First-principles data

We ran a photovoltaic cell's simulation (drift-diffusion, with HSE06's gap and AMSET on r2SCAN's bands) on Cu₃In₂Ga₃P₂S₆ (space group I-42m) and found that its monochromatic cell efficiency η at 638 nm is 53.2 %, its fill factor under 638 nm laser illumination is 82 %, its Isc per watt of incident laser power at 638 nm is 501 mA/W and its open-circuit voltage under 638 nm laser illumination is 1.29 V.

We ran a photovoltaic cell's simulation (drift-diffusion, with HSE06's gap and AMSET on r2SCAN's bands) on Cu3Ga5P2Se6 (space group I-43m) (light: 638, lifetime: 1, gap: HSE06, bands: semilocal) and found that its monochromatic cell efficiency η at 638 nm is 40.3 %, its open-circuit voltage under 638 nm laser illumination is 1.00 V, its Isc per watt of incident laser power at 638 nm is 489 mA/W and its fill factor under 638 nm laser illumination is 83 %.